DFT results

formula & case & theory & remark & result \\
\hline
Ru(acac)2(CO)$_{2}$* → Ru(acac)2(CO)* + CO* step on ruthenium (0001) bearing 7.5 adsorbed O atoms per nm² & 1.59 nm² cell, acac: acetylacetonate & rev-vdW-DF2 & this method missed its lab check on clean surfaces' barriers; any barrier to entering the layer is left out & apparent activation barrier, referenced to the gas-phase reactant -1.59 eV \\
the reaction cyclo[C(CH3)(SiCl3)CHCHCHCH]* → cyclo[C(CH3)(SiCl2)CHCHCHCH]* + Cl* on Si-terminated ZrSi2(021) (axes c < a < b) & - & RPBE//rev-vdW-DF2 & - & apparent activation barrier, referenced to the gas-phase reactant 1.81 eV \\
reaction SiH3N(CH3)2* → N(CH3)2* + SiH3* on Si-terminated IrSi(011) (axes b < a < c) precovered with 2.5 CH2CHCH2 per nm² & supercell area of 1.57 nm² & rev-vdW-DF2 & this method missed its lab check on clean surfaces' barriers; the layer rearranges into a higher form than its reference, and a lower one may exist; the path may rise further; any barrier to entering the layer is left out; only an estimate, as no saddle converged & apparent activation barrier, referenced to the gas-phase reactant -0.07 eV \\
Ir(acac)(CO)$_{2}$* → Ir(acac)(CO)* + CO* on Ir(211) (Al precoverage 4.4 nm⁻²) & 1.82 nm² cell, acac: acetylacetonate & r²SCAN+rVV10//rev-vdW-DF2 & the same calculation in rev-vdW-DF2 missed its lab check on clean surfaces' barriers; only an estimate, as no saddle converged & apparent activation barrier, referenced to the gas-phase reactant -3.66 eV; transition-state energy relative to that on the clean surface, both referenced to the gas phase 1.44 eV \\
reaction Ni(tmeda)Cl2* → Ni(CH3N(CH2)CH2CH2N(CH3)CH3)Cl2* + H* on Ni/Si-terminated NiSi(111) precovered with 3.9 I per nm² & 1.54 nm² cell, tmeda: tetramethylethylenediamine & r²SCAN+rVV10//rev-vdW-DF2 & the same calculation in rev-vdW-DF2 missed its lab check on clean surfaces' barriers; the barrier may be too high, as the path starts above the reactants' lowest state; the barrier may be too low, as DFT didn't follow the whole path; any barrier to entering the layer is left out; may be bound too weakly, as this method favours another spin & apparent activation barrier, referenced to the gas-phase reactant 0.70 eV \\
bond scission in HCOOH* to give HCO* and OH* on Mo(110) with a pre-existing CH$_{2}$CHCH$_{2}$ adlayer of density 2.7 nm⁻² & supercell area of 1.12 nm² & rev-vdW-DF2 & this method missed its lab check on clean surfaces' barriers; any barrier to entering the layer is left out & apparent activation barrier, referenced to the gas-phase reactant -1.19 eV \\
reaction Ni(CH$_{2}$CHCH$_{2}$)$_{2}$* → Ni(CH$_{2}$CHCH$_{2}$)* + CH$_{2}$CHCH$_{2}$* on Al/Ni-terminated NiAl(110) precovered with 10.7 H per nm² & supercell area of 0.94 nm² & RPBE//rev-vdW-DF2 & the layer rearranges into a higher form than its reference, and a lower one may exist; the top lies below the separated reactants or products & apparent activation barrier, referenced to the gas-phase reactant 0.73 eV; transition-state energy relative to that on the clean surface, both referenced to the gas phase 0.24 eV \\
the reaction AlCl3* → AlCl2* + Cl* on Al-terminated RuAl(100) precovered with 11.2 CO per nm² & 1.07 nm² cell & RPBE//rev-vdW-DF2 & the saddle has no imaginary mode on a rigid slab; the layer rearranges into a higher form than its reference, and a lower one may exist & apparent activation barrier, referenced to the gas-phase reactant 4.08 eV \\
the reaction RuF5* → RuF4* + F* on Ru/Si-terminated CsCl-type RuSi(110) precovered with 3.1 N(CH3)2 per nm² & 0.97 nm² cell & optB88-vdW//rev-vdW-DF2 & the same calculation in rev-vdW-DF2 missed its lab check on clean surfaces' barriers; the saddle has no imaginary mode on a rigid slab & apparent activation barrier, referenced to the gas-phase reactant -4.55 eV \\
reaction Cu(dmap)2(a) → Cu(CH$_{3}$N(CH$_{3}$)CH$_{2}$C(CH$_{3}$)O)(dmap)(a) + H(a) on Al-terminated θ-CuAl$_{2}$(001) predosed with 5.5 C$_{2}$H$_{5}$ per nm² & 1.83 nm² cell, dmap: 1-dimethylamino-2-propoxide & r²SCAN+rVV10//rev-vdW-DF2 & the same calculation in rev-vdW-DF2 missed its lab check on clean surfaces' barriers; the surface itself rearranges; the layer rearranges into a higher form than its reference, and a lower one may exist & apparent activation barrier, referenced to the gas-phase reactant 0.69 eV \\
reaction SiH3N(CH3)2* → N(CH3)2* + SiH3* on Si-terminated PtSi(011) (axes b < a < c) precovered with 5.1 F per nm² & supercell area of 1.58 nm² & r²SCAN+rVV10//rev-vdW-DF2 & the same calculation in rev-vdW-DF2 missed its lab check on clean surfaces' barriers; the surface itself rearranges; the layer rearranges into a higher form than its reference, and a lower one may exist; any barrier to entering the layer is left out & apparent activation barrier, referenced to the gas-phase reactant 0.10 eV \\
elementary step AlH(CH$_{3}$)$_{2}$* → AlH(CH$_{3}$)* + CH$_{3}$* on the Al/Ir termination of IrAl(110) in the presence of 15.6 preadsorbed Ir atoms/nm² & supercell area of 1.02 nm² & rev-vdW-DF2 & this method missed its lab check on clean surfaces' barriers; further bonds break past the saddle & apparent activation barrier, referenced to the gas-phase reactant -2.95 eV \\
the reaction Zr(CH3O)(MeCp)2(CH3)* → Zr(MeCp)2(CH3)* + CH3O* on Al-terminated D023-ZrAl3(110) & - & RPBE//rev-vdW-DF2 & the barrier may be too low, as DFT didn't follow the whole path & apparent activation barrier, referenced to the gas-phase reactant 0.95 eV \\
reaction SiCl$_{4}$* → SiCl$_{3}$* + Cl* on Si-terminated NbSi$_{2}$(10$\bar{1}$2) precovered with 6.5 CH$_{3}$ per nm² & supercell area of 1.53 nm² & RPBE//rev-vdW-DF2 & the barrier may be too high, as the path starts above the reactants' lowest state; the surface itself rearranges; may include a further rebuilding of the surface; the barrier may be too low, as DFT didn't follow the whole path & apparent activation barrier, referenced to the gas-phase reactant 2.16 eV \\
reaction Ti(N(CH3)2)3(Cp)* → Ti(CH3NCH2)(N(CH3)2)2(Cp)* + H* on Si-terminated C54-TiSi2(111) precovered with 17.6 Ti per nm² & supercell area of 1.82 nm² & RPBE//rev-vdW-DF2 & the program warned about an electronic state & apparent activation barrier, referenced to the gas-phase reactant -0.33 eV \\
N(CH$_{3}$)$_{2}$ elimination from Al(N(CH$_{3}$)$_{2}$)3* to Al(N(CH$_{3}$)$_{2}$)2* + N(CH$_{3}$)$_{2}$* on Al/Sc-terminated Al$_{3}$Sc(111) with a Cl precoverage of 6.9 per nm² & supercell area of 2.03 nm² & rev-vdW-DF2 & this method missed its lab check on clean surfaces' barriers & apparent activation barrier, referenced to the gas-phase reactant -0.63 eV; transition-state energy relative to that on the clean surface, both referenced to the gas phase 0.91 eV \\
the reaction Si2Cl6* → SiCl2SiCl3* + Cl* on Si-terminated CoSi2(111) precovered with 16.1 Si per nm² & 1.12 nm² cell & RPBE//rev-vdW-DF2 & - & apparent activation barrier, referenced to the gas-phase reactant 1.61 eV; transition-state energy relative to that on the clean surface, both referenced to the gas phase -0.09 eV \\
SiHCl$_{2}$–Cl bond-breaking step SiHCl$_{3}$* → SiHCl$_{2}$* + Cl* on Si-terminated t-WSi$_{2}$(112) with 9.6 CO nm⁻² preadsorbed & supercell area of 1.24 nm² & optB88-vdW//rev-vdW-DF2 & the same calculation in rev-vdW-DF2 missed its lab check on clean surfaces' barriers; the layer has a lower arrangement that the search missed; the surface itself rearranges; counts from the reactant's rearranged layer; the top may be too high, as its layer is in a higher form than the reactant's; the search may have missed a lower arrangement of the layer; may include a further rebuilding of the surface; the layer is metastable & apparent activation barrier, referenced to the gas-phase reactant 0.48 eV \\
surface decomposition of AlH$_{2}$(acac)* to AlH(acac)* + H* on Co(0001) & acac: acetylacetonate & RPBE//rev-vdW-DF2 & - & apparent activation barrier, referenced to the gas-phase reactant 0.20 eV \\
elementary step SiH$_{3}$Cl(ads) → SiH$_{3}$(ads) + Cl(ads) on PF$_{3}$-precovered (2.9 nm⁻²) δ-Ni$_{2}$Si(100) with Ni termination, indexed in the b < a < c setting & supercell area of 1.05 nm² & rev-vdW-DF2 & this method missed its lab check on clean surfaces' barriers; the barrier may be too high, as the path starts above the reactants' lowest state; the layer rearranges into a higher form than its reference, and a lower one may exist & apparent activation barrier, referenced to the gas-phase reactant -0.97 eV; transition-state energy relative to that on the clean surface, both referenced to the gas phase 0.26 eV \\
reaction TiCl4* → TiCl3* + Cl* on Al-terminated γ-TiAl(110) precovered with 3.7 CH3CH(CH2)CH3 per nm² & supercell area of 1.37 nm² & RPBE//rev-vdW-DF2 & the barrier may be too high, as the path starts above the reactants' lowest state; the surface itself rearranges; the layer rearranges into a higher form than its reference, and a lower one may exist; may include a further rebuilding of the surface; any barrier to entering the layer is left out & apparent activation barrier, referenced to the gas-phase reactant 1.85 eV \\
the reaction AlH3(N(CH3)3)* → AlH2(N(CH3)3)* + H* on Al-terminated Al3Ti(110) precovered with 7.1 Br per nm² & 1.4 nm² cell & RPBE//rev-vdW-DF2 & the layer has a lower arrangement that the search missed; the surface itself rearranges; the layer rearranges into a higher form than its reference, and a lower one may exist; the search may have missed a lower arrangement of the layer; may include a further rebuilding of the surface & apparent activation barrier, referenced to the gas-phase reactant 0.72 eV \\
reaction Rh(Me-amd)(CO)2* → Rh(CO)2* + Me-amd* on Rh(111) precovered with 23.5 B per nm² & 1.57 nm² cell, Me-amd: N,N'-dimethylacetamidinate & r²SCAN+rVV10//rev-vdW-DF2 & the same calculation in rev-vdW-DF2 missed its lab check on clean surfaces' barriers; the layer has a lower arrangement that the search missed; the surface itself rearranges; the search may have missed a lower arrangement of the layer; DFT didn't follow the whole path; the slab's lower magnetic state isn't used & apparent activation barrier, referenced to the gas-phase reactant -2.43 eV \\
Si$_{3}$H$_{8}$(ads) → SiH$_{3}$SiH$_{2}$(ads) + SiH$_{3}$(ads) on the Si-terminated (110) surface of Mo$_{3}$Si at a CO precoverage of 3.0 nm⁻² & supercell area of 1.35 nm² & r²SCAN+rVV10//rev-vdW-DF2 & the same calculation in rev-vdW-DF2 missed its lab check on clean surfaces' barriers & apparent activation barrier, referenced to the gas-phase reactant -1.81 eV; transition-state energy relative to that on the clean surface, both referenced to the gas phase -0.02 eV \\